{"compound": "hydroxylated α-Al2O3(0001), with 15.3 bridging OH per nm²", "system": "Al atom (in C4H13AlNO; bonded to H, O and N, and to 3 O of the surface) of the adsorbed product of the step O-AlH2(NEtMe2)* + H2O → O-AlH(OH)(NEtMe2)* + H2 (earlier: AlH3(NEtMe2) binds at O-H and loses H as H2), coverage 0.73 per nm²", "method": "r2SCAN+rVV10", "remark": "the product may have lower forms", "bonded Al–H distance [angstrom]": 1.65, "bonded Al–O distance [angstrom]": 1.85, "bonded Al–N distance [angstrom]": 2.20, "minimum adsorbate–substrate bond length d(Al–O) [angstrom]": 1.86, "d_max(Al–O_surf) [angstrom]": 2.10, "height relative to the topmost heavy atom of the surface before adsorption [angstrom]": 1.4}